According to ωB97M-V//ωB97X-D3(BJ), the reactant complex of the gas-phase reaction Ru(tmm)(CO)2 + Si(CH3)(OSiH3)3 → Ru(Si(OSiH3)3)(CH3)(tmm)(CO)2 (singlet; second reactant: a molecular model of a methyl; surface modeled: a low-k organosilicate; tmm: trimethylenemethane) (remark: not checked against measurements) has an enthalpy change from the free reactants at 298 K of -133.4 kJ/mol.

According to PW6B95-D3(BJ)//ωB97X-D3(BJ), the entrance-channel complex of the gas-phase WOF4 + SiH2Cl2 → WOClF3 + SiH2ClF exchange reaction (singlet) (remark: not checked against measurements) has an enthalpy change from the free reactants at 298 K of -28.9 kJ/mol.